{"formula": "FeI2", "sg": "No. 12", "xc": "r²SCAN+U+rVV10", "magnitude of ms(Fe) with SOC [μ_B]": 3.63}
{"formula": "C15 Laves phase CeIr2", "xc": "r²SCAN", "average Bader volume of Ce [Å^3]": 17.7, "average Bader volume of Ir [Å^3]": 18.4}
{"formula": "V6MnIn", "sg": "Pm-3", "xc": "r²SCAN", "color coordinate L*": 82, "a*": 2, "b* value": 4, "chroma C*": 4}
{"formula": "FrLuCuS3", "sg": "No. 63", "xc": "r²SCAN+rVV10", "volume [Å³ per atom]": 26}